Computed values

| formula | case | method | remark | result |
|---|---|---|---|---|
| neutral C atom interacting with a neutral Mo atom in vacuum | lowest electronic state found, the interaction energy over the bare nuclei's repulsion | scalar-relativistic r2SCAN | not checked against measurements | screening function at r = 0.125 Å 0.399; screening function at r = 0.15 Å 0.346; screening function at r = 0.2 Å 0.270; screening function at r = 0.25 Å 0.218; screening function at r = 0.3 Å 0.173; screening function at r = 0.35 Å 0.138 |
| an isolated pair of neutral S and Zn atoms | lowest electronic state found, the interaction energy over the bare nuclei's repulsion | scalar-relativistic r2SCAN | not checked against measurements | screening function at r = 0.2 Å 0.263; screening function at r = 0.25 Å 0.205; screening function at r = 0.3 Å 0.160; screening function at r = 0.35 Å 0.125; screening function at r = 0.4 Å 0.0997; screening function at r = 0.45 Å 0.0814 |
| neutral Rb atom interacting with a neutral Re atom in vacuum | lowest electronic state found, the interaction energy over the bare nuclei's repulsion | scalar-relativistic r2SCAN | not checked against measurements; lacks spin-orbit coupling, which matters here | screening function at r = 1.8 Å 0.000352; screening function at r = 2 Å 0.000191; screening function at r = 2.2 Å 0.000101; screening function at r = 2.4 Å 4.43e-05; screening function at r = 2.6 Å 6.6e-06; screening function at r = 2.8 Å -1.79e-05 |
| neutral Cu atom interacting with a neutral Hf atom in vacuum | lowest electronic state found, the interaction energy over the bare nuclei's repulsion | scalar-relativistic r2SCAN | not checked against measurements | screening function at r = 0.35 Å 0.0866; screening function at r = 0.4 Å 0.0665; screening function at r = 0.45 Å 0.0520; screening function at r = 0.5 Å 0.0413; screening function at r = 0.6 Å 0.0265; screening function at r = 0.7 Å 0.0167 |
| neutral Zn atom interacting with a neutral Cd atom in vacuum | lowest electronic state found, the interaction energy over the bare nuclei's repulsion | scalar-relativistic r2SCAN | not checked against measurements | screening function at r = 2.4 Å 4.66e-05; screening function at r = 2.6 Å 1.39e-05; screening function at r = 2.8 Å -1.88e-06; screening function at r = 3 Å -8.68e-06 |
| neutral V atom interacting with a neutral Au atom in vacuum | lowest electronic state found, the interaction energy over the bare nuclei's repulsion | scalar-relativistic r2SCAN | not checked against measurements | screening function at r = 0.3 Å 0.116; screening function at r = 0.35 Å 0.0903; screening function at r = 0.4 Å 0.0704; screening function at r = 0.45 Å 0.0556; screening function at r = 0.5 Å 0.0447; screening function at r = 0.6 Å 0.0296 |
| an isolated pair of neutral Cl and K atoms | lowest electronic state found, the interaction energy over the bare nuclei's repulsion | scalar-relativistic r2SCAN | not checked against measurements | screening function at r = 0.15 Å 0.363; screening function at r = 0.2 Å 0.278; screening function at r = 0.25 Å 0.222; screening function at r = 0.3 Å 0.183; screening function at r = 0.35 Å 0.148; screening function at r = 0.4 Å 0.120 |
| neutral Sc atom interacting with a neutral Pb atom in vacuum | lowest electronic state found, the interaction energy over the bare nuclei's repulsion | scalar-relativistic r2SCAN | not checked against measurements; lacks spin-orbit coupling, which matters here | screening function at r = 1 Å 0.00772; screening function at r = 1.1 Å 0.00570; screening function at r = 1.2 Å 0.00423; screening function at r = 1.3 Å 0.00312; screening function at r = 1.4 Å 0.00229; screening function at r = 1.5 Å 0.00166 |
| neutral Mg atom interacting with a neutral Ar atom in vacuum | lowest electronic state found, the interaction energy over the bare nuclei's repulsion | scalar-relativistic r2SCAN | not checked against measurements | screening function at r = 0.125 Å 0.438; screening function at r = 0.15 Å 0.385; screening function at r = 0.2 Å 0.298; screening function at r = 0.25 Å 0.234; screening function at r = 0.3 Å 0.190; screening function at r = 0.35 Å 0.158 |
| homonuclear pair of neutral nickel atoms in isolation | lowest electronic state found, the interaction energy over the bare nuclei's repulsion | scalar-relativistic r2SCAN | not checked against measurements | screening function at r = 0.25 Å 0.184; screening function at r = 0.3 Å 0.143; screening function at r = 0.35 Å 0.114; screening function at r = 0.4 Å 0.0894; screening function at r = 0.45 Å 0.0686; screening function at r = 0.5 Å 0.0531 |
| neutral Nb atom interacting with a neutral Pd atom in vacuum | lowest electronic state found, the interaction energy over the bare nuclei's repulsion | scalar-relativistic r2SCAN | not checked against measurements | screening function at r = 0.3 Å 0.123; screening function at r = 0.35 Å 0.0981; screening function at r = 0.4 Å 0.0782; screening function at r = 0.45 Å 0.0620; screening function at r = 0.5 Å 0.0501; screening function at r = 0.6 Å 0.0343 |
| neutral Sr atom interacting with a neutral Au atom in vacuum | lowest electronic state found, the interaction energy over the bare nuclei's repulsion | scalar-relativistic r2SCAN | not checked against measurements | screening function at r = 0.35 Å 0.0824; screening function at r = 0.4 Å 0.0649; screening function at r = 0.45 Å 0.0513; screening function at r = 0.5 Å 0.0405; screening function at r = 0.6 Å 0.0262; screening function at r = 0.7 Å 0.0178 |
| neutral Ne atom interacting with a neutral S atom in vacuum | lowest electronic state found, the interaction energy over the bare nuclei's repulsion | scalar-relativistic r2SCAN | not checked against measurements | screening function at r = 0.1 Å 0.514; screening function at r = 0.125 Å 0.451; screening function at r = 0.15 Å 0.399; screening function at r = 0.2 Å 0.315; screening function at r = 0.25 Å 0.248; screening function at r = 0.3 Å 0.198 |
| neutral Kr atom interacting with a neutral Mo atom in vacuum | lowest electronic state found, the interaction energy over the bare nuclei's repulsion | scalar-relativistic r2SCAN | not checked against measurements | screening function at r = 2.2 Å 0.000232; screening function at r = 2.4 Å 0.000126; screening function at r = 2.6 Å 6.85e-05; screening function at r = 2.8 Å 3.72e-05; screening function at r = 3 Å 1.96e-05; screening function at r = 3.25 Å 7.73e-06 |
| neutral O atom interacting with a neutral Ta atom in vacuum | lowest electronic state found, the interaction energy over the bare nuclei's repulsion | scalar-relativistic r2SCAN | not checked against measurements | screening function at r = 0.2 Å 0.218; screening function at r = 0.25 Å 0.167; screening function at r = 0.3 Å 0.130; screening function at r = 0.35 Å 0.101; screening function at r = 0.4 Å 0.0792; screening function at r = 0.45 Å 0.0630 |
| neutral As atom interacting with a neutral Nb atom in vacuum | lowest electronic state found, the interaction energy over the bare nuclei's repulsion | scalar-relativistic r2SCAN | not checked against measurements | screening function at r = 0.7 Å 0.0228; screening function at r = 0.8 Å 0.0159; screening function at r = 0.9 Å 0.0114; screening function at r = 1 Å 0.00819; screening function at r = 1.1 Å 0.00587; screening function at r = 1.2 Å 0.00417 |
| neutral Sn atom interacting with a neutral Sb atom in vacuum | lowest electronic state found, the interaction energy over the bare nuclei's repulsion | scalar-relativistic r2SCAN | not checked against measurements | screening function at r = 2.4 Å -0.000134 |
| neutral Cu atom interacting with a neutral Hg atom in vacuum | lowest electronic state found, the interaction energy over the bare nuclei's repulsion | scalar-relativistic r2SCAN | not checked against measurements | screening function at r = 1.4 Å 0.00130; screening function at r = 1.5 Å 0.000877; screening function at r = 1.6 Å 0.000578; screening function at r = 1.8 Å 0.000223; screening function at r = 2 Å 5.7e-05; screening function at r = 2.2 Å -1.52e-05 |
| neutral Ti atom interacting with a neutral Sr atom in vacuum | lowest electronic state found, the interaction energy over the bare nuclei's repulsion | scalar-relativistic r2SCAN | not checked against measurements | screening function at r = 0.6 Å 0.0417; screening function at r = 0.7 Å 0.0298; screening function at r = 0.8 Å 0.0212 |
| neutral K atom interacting with a neutral V atom in vacuum | lowest electronic state found, the interaction energy over the bare nuclei's repulsion | scalar-relativistic r2SCAN | not checked against measurements; r2SCAN's free V atom has a configuration that isn't the lowest in CCSD(T) | screening function at r = 0.8 Å 0.0237; screening function at r = 0.9 Å 0.0168; screening function at r = 1 Å 0.0125; screening function at r = 1.1 Å 0.00916; screening function at r = 1.2 Å 0.00674; screening function at r = 1.3 Å 0.00492 |
| neutral Co atom interacting with a neutral Xe atom in vacuum | lowest electronic state found, the interaction energy over the bare nuclei's repulsion | scalar-relativistic r2SCAN | not checked against measurements; r2SCAN's free Co atom has a configuration that isn't the lowest in CCSD(T) | screening function at r = 2.8 Å -7.45e-06 |
| an isolated pair of neutral Na and Tc atoms | lowest electronic state found, the interaction energy over the bare nuclei's repulsion | scalar-relativistic r2SCAN | not checked against measurements | screening function at r = 0.5 Å 0.0693; screening function at r = 0.6 Å 0.0456; screening function at r = 0.7 Å 0.0312 |
| homonuclear pair of neutral rubidium atoms in isolation | lowest electronic state found, the interaction energy over the bare nuclei's repulsion | scalar-relativistic r2SCAN | not checked against measurements | screening function at r = 0.3 Å 0.133; screening function at r = 0.35 Å 0.104; screening function at r = 0.4 Å 0.0826; screening function at r = 0.45 Å 0.0672; screening function at r = 0.5 Å 0.0557; screening function at r = 0.6 Å 0.0360 |
| an isolated pair of neutral Ne and Cu atoms | lowest electronic state found, the interaction energy over the bare nuclei's repulsion | scalar-relativistic r2SCAN | not checked against measurements | screening function at r = 0.15 Å 0.353; screening function at r = 0.2 Å 0.268; screening function at r = 0.25 Å 0.211; screening function at r = 0.3 Å 0.170; screening function at r = 0.35 Å 0.133; screening function at r = 0.4 Å 0.105 |